First-principles data

Li4PtH4 (space group I4/m, No. 87) | r2SCAN+rVV10 | volume: 9 Å3/atom
Li2(BH4)Cl (space group I41/a, No. 88) | rev-vdW-DF2 | volume: 10 Å3/atom
Cs2Nb3Sn5Br (space group P-3m1, No. 164) | DFT-r2SCAN | volume: 40 Å3/atom
RbSb3O4I2 (space group P1, No. 1) | DFT-r2SCAN | volume: 27 Å3/atom